DFT results

crystal; space group; system; theory; remark; result
niobium metal; Im-3m, #229; isolated [110] wire in vacuum, 0.45 nm in diameter,, 4 atoms/cell; r2SCAN; "magnetic here, unlike the bulk, perhaps spuriously; another spin state competes"; density of states at the Fermi level 0.592 states/(eV atom)
iridium; Fm-3m, #225; Cu randomly substituted for Ir, 2.9 defects per 100 lattice sites; PBEsol; -; density of states at the Fermi level 0.90 states/(eV atom)
TiSi2; Cmcm; free-standing 0.55 nm diameter [100] nanowire, 6 atoms per repeat, as Ti2Si4; r2SCAN; magnetic here, unlike the bulk, perhaps spuriously; density of states at the Fermi level 0.268 states/(eV atom)
gold; Fm-3m, #225; isolated [100] wire in vacuum, 0.87 nm in diameter,, 14 atoms/cell; RPBE on rescaled r2SCAN geometries; partly reconstructed from the ideal cut; density of states at the Fermi level 0.395 states/(eV atom)
RuAl; Pm-3m; free-standing 1.04 nm thick (100) film, 7 atomic layers, both faces Al-terminated, with 5.6 N atoms/nm² adsorbed in an ordered layer on the top face; RPBE on rescaled r2SCAN geometries; -; density of states at the Fermi energy per conductor atom 0.303 states/(eV atom)
copper; Fm-3m, #225; isolated [110] wire in vacuum, 0.63 nm in diameter,, 7 atoms/cell; PBEsol on rescaled r2SCAN geometries; -; density of states at the Fermi level 0.413 states/(eV atom)
ScAl2; Fd-3m, #227; site-exchange disorder, long-range atomic order 0.76, ordered limit 1, random limit 0; r2SCAN on PBEsol geometries; -; "density of states at the Fermi level 0.57 states/(eV atom); ΔE per atom with respect to the ideal crystal 0.149 eV atom⁻¹"
molybdenum monophosphide; P-6m2, #187; isolated [10-10] wire in vacuum, 1.2 nm in diameter,, 44 atoms/cell, cell formula Mo22P22; PBEsol on rescaled r2SCAN geometries; functionals differ widely on its moments; density of states at the Fermi level 0.688 states/(eV atom)
copper dialuminide; I4/mcm, #140; random distribution of aluminum vacancies, c = 11.9/100 per lattice site, or 18% relative to Al sites only; r2SCAN on PBEsol geometries; "the lattice partly rebuilt itself on relaxing; a cell changed shape, which a film might not allow"; density of states at the Fermi level 0.29 states/(eV atom)
nickel monoaluminide; Pm-3m, #221; isolated [110] wire in vacuum, 0.86 nm in diameter,, 20 atoms/cell, cell formula Al10Ni10; r2SCAN; -; density of states at the Fermi level 0.609 states/(eV atom)
metallic rhodium; Fm-3m, #225; free-standing (111) slab, 0.66 nm thick,, 3-layer slab; r2SCAN; -; density of states at the Fermi level 1.48 states/(eV atom)
AlIr; Pm-3m, #221; isolated [100] wire in vacuum, 0.59 nm in diameter,, 6 atoms/cell, cell formula Al3Ir3; RPBE on rescaled r2SCAN geometries; "functionals differ widely on its moments; its moments gain little, and may vanish with more k-points"; density of states at the Fermi level 0.686 states/(eV atom)